Computed values

Q: What does AM05 give for MoGeSi in I4mm (remark: doubtful: the average over energy may be far from the value at the Fermi level itself, and can even change the other way)?
A: The average DOS within approximately ±0.2 eV of the Fermi level is 0.123 states/eV per atom.

Q: What does PBE give for NiVSi in No. 216 (+3% equibiaxial strain in (111))?
A: The calculated energy gap is 0.00 eV.

Q: What does PET-OMat-S (machine-learned potential) give for NbTaK$_2$O$_6$ in No. 225 (-1.6% equibiaxial strain in (001))?
A: The cell volume per atom is 12.9 Å³ per atom.

Task: estimate the PBEsol result for InRh$_3$Fe$_2$ in No. 164 (-1% equibiaxial strain in (11$\bar{2}$0)).
Answer: net magnetization 1.40 μ_B/atom

Task: estimate the PBE+D3(BJ) result for AlGaPSb in No. 156 (+2% equibiaxial strain in (0001)).
Answer: calculated energy gap 0.00 eV

Q: What does PBEsol give for Hg$_5$S$_3$Se$_2$ in No. 166 (remark: doubtful)?
A: The average DOS within approximately ±0.2 eV of the Fermi level is 0.352 states/eV per atom.

Task: estimate the SevenNet-l3i5+D3(BJ) (machine-learned potential) result for Au$_2$K$_2$GeSe$_4$ in No. 70.
Answer: lowest optical phonon frequency at Γ (imaginary shown as negative) 18.68 cm^-1

Task: estimate the r2SCAN result for Cd$_4$Ag$_5$Mg in No. 123.
Answer: cell volume per atom 18.6 Å³ per atom

Q: What does PBEsol give for SnInTa$_2$S$_4$ in No. 187 (under uniaxial strain of +1.5% in the [0001] direction, other dimensions fixed)?
A: The mean nearest-neighbour (NN) spacing is 2.557 Å, the shortest Sn–X distance (X in the first shell) is 2.815 Å and the distance from tin to the furthest atom in its first coordination sphere is 2.850 Å.

Q: What does PBEsol give for Zn$_3$Mg$_5$O$_8$ in No. 160 (-0.75% equibiaxial strain in (0001))?
A: The a-axis length is 2.974 Å, the c-axis length is 58.79 Å, the crystallographic density D$_x$ is 4.929 g/cm³, the mean nearest-neighbour (NN) spacing is 2.103 Å, the shortest Mg–X distance (X in the first shell) is 2.089 Å and the distance from magnesium to the furthest atom in its first coordination sphere is 2.106 Å.

When unstrained CaWO4 (I41/a) is measured, the density is 6.12 g/cm³ (293 K). When unstrained CaWO4 (scheelite, I41/a) is measured, a = 5.243, c = 11.376 Å (single crystal, single-crystal X-ray diffraction).
Q: What does PBE give for scheelite-type calcium tungstate (-3% equibiaxial strain in (001))?
A: The a-axis length is 5.155 Å, the c-axis length is 11.82 Å, the crystallographic density D$_x$ is 6.090 g/cm³, the mean nearest-neighbour (NN) spacing is 1.905 Å, the shortest Ca–X distance (X in the first shell) is 2.412 Å and the distance from calcium to the furthest atom in its first coordination sphere is 2.492 Å.

Q: What does RPBE give for Si (silicon) in No. 139 (relaxed from I4/mmm)?
A: The average DOS within approximately ±0.2 eV of the Fermi level is 0.396 states/eV per atom and the mean Fermi velocity ⟨v$_F$⟩ is 17.92 10⁵ m/s.

When CaTiO3 (orthorhombic perovskite, Pnma) is measured, the smallest direct gap is 3.5 eV (Gamma-Gamma, approximate).
Task: estimate the GW (G0W0 from PBE) result for cubic CaTiO3 in Pm-3m.
Answer: calculated minimum direct energy gap 3.849 eV

Q: What does revPBE give for InZnY in No. 74 (-3% [010] uniaxial strain)?
A: The calculated energy gap is 0.00 eV.

Experimentally, unstrained AlP (F-43m) has a band gap of 2.45 eV (300 K).
Q: What does PBE give for AlP (aluminum phosphide) in No. 205 (in the unit cell of AlAs)?
A: The calculated energy gap is 0.80 eV.

Q: What does MACE-MPA-0 (machine-learned potential) give for TaInB4 in Pmmm?
A: The Hill shear modulus is 68.20 GPa and the Hill-averaged Young's modulus is 184.1 GPa.